formula  space group  case  method  remark  energy relative to hcp [meV per atom]
fcc Hf  -  -  LDA+SOC  doubtful: it includes the strain energy of another functional's geometry  66.93
Ag  -  -  GFN1-xTB (tight binding)  -  -6.10
fcc Sc  -  -  WC  doubtful: it includes the strain energy of another functional's geometry  46.62
body-centered cubic Ru  -  -  PBE  doubtful: it includes the strain energy of another functional's geometry  626.9
Pt  Im-3m, cubic  -  PET-OMAD-S (machine-learned potential)  -  53.44
Cu  Fm-3m  -  GFN1-xTB (tight binding)  -  -0.81
ferrite (Fe)  -  started as bcc  TPSS  doubtful: it includes the strain energy of another functional's geometry  -283.0
β-Ti  -  -  TPSS  doubtful: it includes the strain energy of another functional's geometry  117.5
Pd  I4/mmm, tetragonal  -  revPBE  doubtful: it includes the strain energy of another functional's geometry  9.25
Co  Im-3m  -  EAM (force field)  -  63.72
body-centered cubic Mg  -  -  rSCAN  doubtful: it includes the strain energy of another functional's geometry  30.69